First-principles data

formula & space group & case & functional & a-axis lattice constant [Å] & lattice constant c [Å] & mass per unit volume [g/cm³] & mean nearest-neighbour (NN) spacing [Å] \\
\hline
tetragonal PdV$_8$ & I4/mmm & P = 3 GPa & r²SCAN & 8.845 & 3.034 & 7.190 & 2.535 \\
tetragonal CrAsSiO & P4/nmm & - & r²SCAN & 4.080 & 8.784 & 3.885 & 2.251 \\